Computed values

rutile titanium dioxide, Ni replacing Ti, charge +1, spin 1/2, about C1 symmetry, nucleus: Ti with 6 O at 1.80 to 2.19 Å, 2.19 Å from the atom with the most spin by r2SCAN on HSE06 geometries (remark: not checked against measurements; this charge is never the stable one; the ground state is unsure) → CQ(⁴⁷Ti) 31.7 MHz
tetragonal STO, Ag replacing Ti, charge -1, spin 1, about C1 symmetry, nucleus: Ti with 6 O at 1.88 to 2.05 Å, 3.93 Å from the atom with the most spin, mean of 2 alike by PBEsol on HSE06 geometries (remark: not checked against measurements; some of the distortion may be the host's own) → CQ(⁴⁷Ti) -20.3 MHz
HZO [Pc], Sc-Ti pair (Sc_Hf–Ti_Hf), polar orthorhombic phase, Hf and Zr in alternate (001) planes, charge 0, spin 1/2, about C1 symmetry, nucleus: Ti with 7 O at 1.86 to 2.34 Å, part of the defect, 2.16 Å from the atom with the most spin by DD-PBE0 on HSE06 geometries (remark: not checked against measurements; a lower, rearranged state exists) → CQ(⁴⁷Ti) 33.1 MHz
polar orthorhombic hafnia [Pca21], Ti-O pair (Ti_Hf–O_i), charge +1, spin 1/2, about C1 symmetry, nucleus: Ti with 8 O at 1.91 to 2.70 Å, part of the defect, 2.16 Å from the atom with the most spin by r2SCAN on HSE06 geometries (remark: not checked against measurements; this charge is never the stable one; the electron may be partly the host's own; the sign means little, as η is near 1) → CQ(⁴⁷Ti) -34.7 MHz